Calculated properties

- Al8P2As3Sb3 (space group P3m1), uniaxially strained by +2.4% along [0001]: PBE (remark: doubtful: the gap is so narrow that the bands may be inverted) m_h* (harmonic average over directions) 0.254 m0
- MgCdS2 (space group P3m1), +1.5% uniaxial strain along [11-20]: BLYP mean atomic volume 26 Å^3/atom
- Hg3In2S6 (space group P3m1), +1% uniaxial strain along [11-20]: rev-vdW-DF2 mean atomic volume 25 Å^3/atom
- zinc blende ZrC: WC calculated direct band gap 0.478 eV
- LiBiBr4 (space group R-3m): PET-MAD-S 1.6+D3(BJ) (machine-learned potential) lowest zone-center optical phonon frequency (negative if imaginary) 13.05 cm⁻¹
- GeTe (space group Ibam): r2SCAN (remark: doubtful: it includes the strain energy of another functional's geometry) energy relative to the rock-salt phase 79.21 meV atom⁻¹
- MnSe (space group I-4m2), on the lattice of MnS: PBE magnetic moment per atom 0.0 Bohr magnetons per atom
- rhombohedral Al4C3, +2.4% [1-100] uniaxial strain, lateral dimensions fixed: revPBE+D3(BJ) calculated bandgap energy 1.3 eV; vs experimental value: unstrained Al4C3 (R-3m): band gap = 3.0 eV (approximate value)